Calculated properties

With r²SCAN, we obtain for Co substituting for Si at the coincidence interface of B20 CoSi(001) with bcc Ta(110) (a single antisite atom per 1.15 nm², 6:15 in-plane cell ratio, misoriented by 1°, Ta strained 2.7%/-3.2%) (remark: not checked against measurements; an idealized interface, with no sites tried inside the Ta; a lower structure may exist; the host has moments that may be an artifact; the interface was relaxed in a higher electronic state) a segregation energy from a substitutional site in bulk CoSi (negative if bound) (most stable site) of -1.07 eV.

With LAK on r2SCAN geometries, we obtain for an O atom (bonded to 1 In, 1 Ga and 2 Zn; 2.71 Å from the defect) at an O vacancy holding one H (charge +1; as H on metal; the missing O was bonded to 1 In and 2 Ga; nearest metals Ga at 1.7 Å, In at 2.2 Å, Ga at 2.5 Å, Zn at 3.0 Å and Ga at 3.5 Å) in low-density amorphous structure of InGaZnO4 at 5.53 grams per cubic centimetre (remark: such values missed their lab check; a learned potential made the glass) a quadrupole coupling C_Q of ¹⁷O of 1.24 MHz.

With B2GP-PLYP-D3(BJ)//ωB97X-D3(BJ), we obtain for gaseous CaCl (name: calcium monochloride) (remark: not checked against measurements) a vertical ionization energy of 6.08 eV, an adiabatic ionization energy of 6.04 eV, a vertical electron affinity of 1.09 eV, an adiabatic electron affinity of 1.16 eV and an anion vertical detachment energy of 1.17 eV.

Calculations on H adatom on Ru(0001) with optB88-vdW//rev-vdW-DF2 (remark: the same calculation in rev-vdW-DF2 missed its lab check) yield a formation energy (against H2(g)) of -0.56 eV.

Calculations on the Al_{Si}–O_{i} center in 4H-SiC (4H polytype, charge -1, on the Si site with 4 C at 1.88 to 1.89 Å, atom: O with 1 C at 1.42 Å, 1 Si at 1.60 Å and 1 Al at 2.20 Å, part of the defect) with HSE06 ΔSCF on r2SCAN geometries (remark: such values missed their lab check) yield a core-level O 1s binding-energy shift (relative to O on C's site at charge +2) of -2.62 eV.

Calculations on the reaction Si-O + H2O → Si-OH + H-O of one molecule with one Si-O bond in compacted SiO2 glass (local geometry of one site selected for a low transition state: Si–O 1.65 Å, Si–O–Si 123°, 4 O nearest neighbours at the attacked Si, 2 Si at the leaving O) with transition-state theory on r2SCAN+rVV10 (remark: not checked against measurements; the glass is a bond-switching model; may be several orders of magnitude too high; no tunnelling or back reaction) yield a log10 of the rate constant in s⁻¹ (once the molecule is beside the bond, 25 °C) of 6.5 and a log10 of the rate per bond in s⁻¹ (in equilibrium with the gas at 1 bar, 25 °C) of 4.9.

With HSE06 on r2SCAN geometries, we obtain for an O atom (bonded to 2 In and 1 Ga at 1.86 to 2.11 Å) in amorphous In-Ga mixed oxide with a molar In-to-Ga ratio of 1:1 (pristine structure from quench run 3) (remark: such values missed their lab check; a learned potential made the glass) a quadrupole coupling C_Q of ¹⁷O of 5.86 MHz.

With LAK ΔSCF on r2SCAN geometries, we obtain for an In atom (neighbours O at 1.99, 2.09, 2.15, 2.17 and 2.23 Å; nearest metal Zn at 2.93 Å; 2.33 Å from the defect) at an O vacancy (charge +2; the missing O was bonded to 3 In and 1 Zn; nearest metals In at 2.3 Å, In at 2.3 Å, Zn at 2.6 Å, In at 2.6 Å and In at 3.7 Å) in a-InGaZnO (In:Ga:Zn = 5:1:3) (remark: not checked against measurements; a learned potential made the glass; without the cell's charged background, about 0.2 eV higher per unit of positive charge) a core-level In 3d binding-energy shift (relative to its element's mean in the defect-free film) of 0.08 eV.

Calculations on the B(OH)2 + Cl channel of gas-phase BCl(OH)2 dissociation with B2GP-PLYP-D3(BJ)//ωB97X-D3(BJ) (remark: not checked against measurements) yield a bond dissociation energy at 0 K of 5.13 eV.

Calculations on individual Fe atom on free-standing graphene with a pore-6 defect (six atoms of one ring removed), its 6 edge atoms each decorated with a single F (adsorption geometry, 72-atom sheet under periodic boundary conditions) with r2SCAN+rVV10 yield a work function (on the atom's side) of 4.11 eV.

With ωB97M-V/SMD//B3LYP-D4, we obtain for the scission of the Si-N bond of Si(NH2)3-NHSi(NH2)3 (a Si3N4 model cluster) by OH⁻ in aqueous solution (3 added explicit waters, c(etchant) = 1 mol/L, along the associative path) (remark: this method missed its lab check; the change with temperature is unreliable; ωB97M-V's Si-N barriers are far below those from measured etch rates) a Gibbs energy barrier at 80 °C (largest rise from the reactants or any minimum reached first) of 84.9 kJ/mol and a log10 of the Eyring rate per bond in s⁻¹ (80 °C, 1 mol/L of etchant) of 0.3.

Calculations on Ge on Si's site next to interstitial H in beta-Si3N4 (P63/m) (charge -1) with r²SCAN yield a Bader charge of N (mean over 2 atoms 3.3 Å from the defect's centre) of -2.33 e and a Bader charge of Si (one atom 3.3 Å from the defect's centre) of 3.12 e.

With scalar-relativistic Hartree-Fock, we obtain for an isolated Mg⁰–Cd⁰ atom pair (lowest state identified, atoms colliding head-on, vs. initial relative kinetic energy) (remark: not checked against measurements) a distance of closest approach (at 1000 eV) of 0.518 Å and a distance of closest approach (at 3000 eV) of 0.3473 Å.

With LAK with a full core hole on r2SCAN geometries, we obtain for an O atom (neighbours Ga at 1.81 Å (which has 4 O), Ga at 1.87 Å (4 O), Ga at 1.91 Å (4 O); 2.42 Å from the defect) at an O vacancy (charge +2; the missing O was bonded to 2 In and 2 Ga; nearest metals Ga at 2.3 Å, In at 2.3 Å, Ga at 2.6 Å, In at 2.6 Å and In at 3.4 Å) in a-InGaZnO (In:Ga:Zn = 4:2:3) (remark: such values missed their lab check; a learned potential made the glass) a shift of the onset of the O K-edge absorption (relative to the same atom without the defect) of 0.29 eV and a shift of the centroid of the O K-edge absorption (relative to the same atom without the defect) of -0.11 eV.

Calculations on an O atom (neighbours Ga at 1.92 Å (which has 5 O), In at 2.17 Å (6 O), In at 2.20 Å (5 O), In at 2.32 Å (5 O)) in a-InGaZnO (In:Ga:Zn = 3:2:1) (pristine structure from quench run 1) with r²SCAN (remark: not checked against measurements; a learned potential made the glass) yield an initial-state O 1s binding-energy shift (relative to its element's mean in the defect-free film) of 0.04 eV.

Calculations on the B_{Si}–Pt_{Si} center in Si (defect charge +1, point group C3v) with PBEsol at r2SCAN's lattice yield a mean distance from B to 3 Si neighbours (for the defect's B, 64-site cell, one k-point) of 2.075 Å.

Calculations on the gas-phase reaction TiCl3(NHMe) → TiHCl3 + HN=CH2 with r2SCAN-D4//PBE0-D3(BJ) (remark: not checked against measurements; the saddle lies below the separated products) yield an activation enthalpy at 298 K (one step) of 214.3 kJ/mol.

With ωB97M-V/C-PCM//B3LYP-D4, we obtain for the Ge-Si bond-breaking step in wet etching of SiGe (modeled by the GeH(SiH3)F-SiH3 cluster) by liquid water (associative pathway in pure water, 3 extra explicit H2O) (remark: this method missed its lab check; ωB97M-V's barriers for Ge and SiGe are far above those from measured etch rates) a Gibbs energy barrier at 25 °C (largest rise from the reactants or any minimum reached first) of 177.4 kJ/mol and a log10 of the Eyring rate per bond in s⁻¹ (25 °C, in pure water) of -18.3.

With r2SCAN+rVV10, we obtain for polar orthorhombic (Pca21) HfO2 with Si on 6.25% of the cation sites ((001) film at 0% biaxial strain, one quasi-random Hf30Si2O64 cell, single domain, axis 1 the long one and 3 along the polarization as counted from fluorite) (remark: not checked against measurements) a piezoelectric constant d33,f of a clamped film (along its normal) of -4.91 pm/V.

Calculations on a W_{Hf} center in m-HfO2 (growth conditions chosen to minimise the dopant's formation energy, chemical potentials of 0 eV (W) and -5.11 eV (Hf) referenced to the elements) with r2SCAN with HSE06 band edges (remark: not checked against measurements) yield a formation energy with Fermi level at valence band top (charge +2) of -5.11 eV, a formation energy with Fermi level at valence band top (charge +1) of -2.34 eV, a formation energy with Fermi level at valence band top (charge 0) of 0.98 eV, a formation energy with Fermi level at valence band top (charge -1) of 6.01 eV, a formation energy with Fermi level at valence band top (charge -2) of 11.28 eV and a formation energy with Fermi level in mid gap of 0.50 eV.

Calculations on the product complex for the gas-phase ligand-exchange reaction RuCl4 + BH3 → RuHCl3 + BH2Cl (singlet state) with ωB97X-D3(BJ) (remark: a ground state's spin is unsure) yield an entropy at 298 K and 1 bar relative to the separated reactants of -134.9 J/(mol K).

Calculations on the aqueous cleavage of the Si-N bond of Si(NH2)2-NH in the ring Si(NH2)2NH(SiH2NH) (a cluster model of silicon nitride) by OH⁻ (3 further explicit waters, etchant at 1 mol/L, associative path) with LC-ωPBE-D3(BJ)/SMD//B3LYP-D4 (remark: this method missed its lab check; ωB97M-V's Si-N barriers are far below those from measured etch rates) yield a Gibbs energy barrier at 25 °C (largest rise from the reactants or any minimum reached first) of 61.1 kJ/mol and a log10 of the Eyring rate per bond in s⁻¹ (25 °C, 1 mol/L of etchant) of 2.1.

Calculations on a Zn atom (with a share of the trapped electrons; neighbours O at 1.95, 2.05 and 2.16 Å; nearest metal Ga at 2.39 Å; 3.61 Å from the defect) at an O vacancy holding one H (charge -1; as H on metal; the missing O was bonded to 1 Ga and 2 Zn; nearest metals Zn at 1.6 Å, Zn at 1.9 Å, Ga at 2.0 Å, Zn at 2.9 Å and Ga at 3.3 Å) in a-InGaZnO (In:Ga:Zn = 1:1:2) with r²SCAN (remark: not checked against measurements; a learned potential made the glass; it may ionize in a larger cell; metals trap two of the electrons, and in HSE06 such forms are almost never as stable as charge +1; without the cell's charged background, about 0.2 eV higher per unit of positive charge; with the core hole its sign may differ) yield an initial-state Zn 1s binding-energy shift (relative to its element's mean in the defect-free film) of 0.69 eV and an initial-state Zn 1s binding-energy shift (relative to the same atom without the defect) of 0.46 eV.

With r2SCAN+rVV10, we obtain for SrTiO3 (perovskite, 4 f.u. cell, 1 La in place of Sr, 1 Al in place of Ti) (lowest arrangement found, (110) film at -2% biaxial strain, space group Pm) (remark: not checked against measurements; for one orientation of the dopants; its symmetry isn't settled) a mean bond length of Al of 1.907 Å, a shortest bond of Al of 1.886 Å, an effective coordination number of Al of 6, a largest displacement of Al from its ideal site of 0.00 Å and a largest displacement of O from its ideal site of 0.25 Å.